At the LDA level, a (100) film of Ta4N5 (about 14 Å thick) shows a calculated bandgap of 0.00 eV.